La2MgGa3 (Fmmm) was studied in r2SCAN, where its 5d-projected electron count per La site in the occupied bands equals 2.2, its barycentre of the filled part of the La 5d band referenced to the Fermi energy equals -1.60 eV, its 4f-projected electron count per La site in the occupied bands equals 0.1, its barycentre of the filled part of the La 4f band referenced to the Fermi energy equals -1.24 eV, its 4s-projected electron count per Ga site in the occupied bands equals 1.1 and its barycentre of the filled part of the Ga 4s band referenced to the Fermi energy equals -6.29 eV.
Ca2Ba2P2S (I4/mmm) was studied in r²SCAN+rVV10, where its 5p-projected electron count per Ba site in the occupied bands equals 6.0, its centre of gravity of the occupied Ba 5p states with respect to the top of the valence band equals -13.53 eV, its 3p-projected electron count per P site in the occupied bands equals 4.9, its centre of gravity of the occupied P 3p states with respect to the top of the valence band equals -0.96 eV, its 3p-projected electron count per S site in the occupied bands equals 5.4 and its centre of gravity of the occupied S 3p states with respect to the top of the valence band equals -3.68 eV.
Ti3La4O8S4 (C2) was studied in r2SCAN, where its 2p-projected electron count per O site in the occupied bands equals 4.8, its centre of gravity of the occupied O 2p states with respect to the top of the valence band equals -3.37 eV, its 3p-projected electron count per S site in the occupied bands equals 4.6 and its centre of gravity of the occupied S 3p states with respect to the top of the valence band equals -1.48 eV.
Within r2SCAN, InSc4C2As (P-6m2) is found to have a 3d-projected electron count per Sc site in the occupied bands of 1.7, a 5s-projected electron count per In site in the occupied bands of 1.3, a barycentre of the filled part of the In 5s band referenced to the Fermi energy of -4.81 eV, a 5p-projected electron count per In site in the occupied bands of 2.3, a barycentre of the filled part of the In 5p band referenced to the Fermi energy of -1.80 eV and a 2p-projected electron count per C site in the occupied bands of 3.5.
PuCd3O6 (P-1) was studied in r²SCAN+U, where its 2p-projected electron count per O site in the occupied bands equals 4.9 and its centre of gravity of the occupied O 2p states with respect to the top of the valence band equals -2.43 eV.
RhCrCs2S4 (C2/c) was studied in r²SCAN+rVV10, where its 3p-projected electron count per S site in the occupied bands equals 4.6 and its centre of gravity of the occupied S 3p states with respect to the top of the valence band equals -3.62 eV.
Within r2SCAN, Zn3Ir (P63/mmc) is found to have a 5d-projected electron count per Ir site in the occupied bands of 8.7, a barycentre of the filled part of the Ir 5d band referenced to the Fermi energy of -2.72 eV, a 3d-projected electron count per Zn site in the occupied bands of 10 and a barycentre of the filled part of the Zn 3d band referenced to the Fermi energy of -7.74 eV.
MgY3Sr3Te8 (R-3m) was studied in r²SCAN+rVV10, where its 4d-projected electron count per Y site in the occupied bands equals 1.9, its 5s-projected electron count per Te site in the occupied bands equals 1.8, its barycentre of the filled part of the Te 5s band referenced to the Fermi energy equals -11.89 eV, its 5p-projected electron count per Te site in the occupied bands equals 5.0 and its barycentre of the filled part of the Te 5p band referenced to the Fermi energy equals -3.51 eV.